compound, symmetry, case, theory, remark, substitutional energy [eV]
rock salt PuS, -, "P_{S} defect, sublattice concentration 1/16", GGA-PBEsol, -, 1.22
Hf2Ni2AlSb, Fdd2, "Nb substituting for Hf, 1 in 8", HSE, doubtful: it includes the strain energy of another functional's geometry, 1.19
Fe1 Mn1 Si4, "P4/mmm, #123", "Pb_{Si} defect (next to 4 Mn and 1 Si), sublattice concentration 1/36", GGA-PBEsol, -, 3.21
Mo₃RbS₃, P6₃/m, "substitutional K impurity at the Rb site, on 1 of 4 sublattice sites", AM05, doubtful: it includes the strain energy of another functional's geometry, 0.09
Ru2 Ta1 Ti3, "P4/mmm, #123", "Nb_{Ta} defect, sublattice concentration 1/4", r²SCAN, -, -0.01
Ge5 Sn1 Y8, "I-4, #82", "As_{Ge} defect (site 1 of 2), sublattice concentration 1/10", vdW-DF2, -, -0.81
Cu1 Sc3 Si2 Zn3, "P31m, #157", "Sn_{Si} defect, sublattice concentration 1/6", r²SCAN+rVV10+SOC, doubtful: it includes the strain energy of another functional's geometry, 0.77
Ba1 Cu1 Ga2 Pd1, "Cmme, #67", "Ni_{Pd} defect, sublattice concentration 1/6", GGA-PBEsol, -, 0.90
K3Zn2F7, I4/mmm, "Ca substituting for K (12-fold site), 1 in 6", r²SCAN, -, 0.57
fluorite-type PtSn₂, -, "Ir_{Pt} defect, sublattice concentration 1/8", r²SCAN, -, 0.25
Pt2 Se7 Te1 Zr2, "P3m1, #156", "Ta_{Zr} defect (site 1 of 2), sublattice concentration 1/6", OFR2, doubtful: it includes the strain energy of another functional's geometry, 2.21
Ruddlesden–Popper Sr₃Ti₂O₇, "I4/mmm, #139", "Re_{Sr} defect (9-fold site), sublattice concentration 1/12", mBEEF, doubtful: it includes the strain energy of another functional's geometry, 9.12
2Ha-TaSe₂, -, "Sb_{Ta} defect, sublattice concentration 1/8", PET-OMat-S (machine-learned potential), doubtful: it includes the strain energy of another functional's geometry, 3.34
MgCu4Sn, F-43m, "Sb substituting for Sn, 1 in 4", r²SCAN, -, 0.29
monoclinic ZrO2, P21/c, "Ce substituting for Zr, 1 in 8", r²SCAN, -, 0.83
La2GaAl5, Amm2, "Si substituting for Ga, 1 in 4", HSE, doubtful, 0.07
Ca2Zn4Ga3Si, P-4m2, "Ag substituting for Zn (site 3 of 3), 1 in 12", r²SCAN, -, 0.27
CoGa2, P21/m, "Al substituting for Ga (11-fold site), 1 in 24", GGA-PBEsol, -, -0.31
La4 Mg1 Zn1, "P4/mmm, #123", "Sn_{Mg} defect, sublattice concentration 1/4", r²SCAN+D3(BJ)+SOC, -, -1.42
O9 Ru1 Sr3 Zr2, "P4/mmm, #123", "Y_{Sr} defect (site 1 of 2), sublattice concentration 1/6", r²SCAN+D3(BJ)-ATM, -, -0.13
Cu2GaAlTe4, I-42m, "Pb substituting for Cu, 1 in 8", PET-OMat-S (machine-learned potential), -, 1.23
TiNbCo6, Fm-3m, "V substituting for Ti, 1 in 4", MACE-MPA-0 (machine-learned potential), -, 0.36
Cd5 S6 Zn1, "R3, #146", "I_{S} defect (site 4 of 4), sublattice concentration 1/12", MACE-MPA-0 (machine-learned potential), -, 0.77
Bi1 Cu2 La5, "I4/mcm, #140", "Y_{La} defect (12-fold site), sublattice concentration 1/20", GGA-PBEsol, "doubtful: the cells may differ in a second way, such as a distortion that only some of them made, so their differences needn't come from the stated change", -0.13